At the DFT-r2SCAN level, AgCuS3 (C2/c) shows a formation energy per atom of 0.0 eV/atom.
According to DFT-r2SCAN, Sb$_2$SiTiZr$_4$ (I4/mcm) has a formation energy per atom of -0.9 eV/atom.
At the r2SCAN+D4 level, H$_3$N (P2$_1$2$_1$2$_1$) shows a formation energy per atom of -0.4 eV/atom.
At the DFT-r2SCAN level, B$_2$NbW (Amm2) shows a formation energy per atom of -0.6 eV/atom.
At the DFT-r2SCAN level, PtSnTe (Pca2$_1$) shows a formation energy per atom of -0.6 eV/atom.
At the DFT-r2SCAN level, AsSeTh (P4/nmm) shows a formation energy per atom of -1.6 eV/atom.
According to r2SCAN+U+rVV10, CdCuO$_4$V (Cmcm) has a formation energy per atom of -1.7 eV/atom.
At the DFT-r2SCAN level, N$_8$Sc$_3$Zr$_5$ (R-3m) shows a formation energy per atom of -2.1 eV/atom.
According to r2SCAN+rVV10, HgZn2SeS2 (Cmc21) has a formation energy per atom of -0.7 eV/atom.
At the DFT-r2SCAN level, AsK$_2$Na (P6$_3$/mmc) shows a formation energy per atom of -0.5 eV/atom.
According to DFT-r2SCAN, Mg4Zr3 (I4/mmm) has a formation energy per atom of 0.0 eV/atom.
According to DFT-r2SCAN, Hf$_2$MoSi$_2$ (P4/mbm) has a formation energy per atom of -0.8 eV/atom.
At the HSEsol level, Ag$_2$HgSe$_2$SiTe$_2$ (C2) shows a formation energy per atom of -0.3 eV/atom.
According to DFT-r2SCAN, Ba$_2$SiTe$_4$ (P2$_1$/m) has a formation energy per atom of -1.3 eV/atom.
At the DFT-r2SCAN level, CuTe$_4$V$_2$ (C2/m) shows a formation energy per atom of -0.4 eV/atom.
At the DFT-HSE06 level, TlBi2O6 (P42/mnm) shows a formation energy per atom of -0.7 eV/atom.